First-principles data

transition-state theory on rev-vdW-DF2//r²SCAN+rVV10 gives the reaction O-H* + HfCl4 → O-HfCl3* + HCl at a full inhibitor layer of butyltrihydroxysilane (bound by Si(nBu)(OH)3 + OH* → SiC4H11O3* + H2O; 4.2 per nm²), less one molecule per cell, on amorphous HfO2 with 6.7 OH per nm² (1.19 nm² cell, gas at 10 Pa) (remark: not checked against measurements; from a constrained structure, not a true saddle; one patch of a glass that a learned potential made; the reference layer relaxed to a lower form; the separated products may be too high; with estimated vibrations) a log10(r$_{net}$ / s⁻¹) per site at 150 °C, competing reactions neglected of -3.2, a log10(r$_{net}$ / s⁻¹) per site at 250 °C, competing reactions neglected of -0.6 and a log10(r$_{net}$ / s⁻¹) per site at 350 °C, competing reactions neglected of -0.4.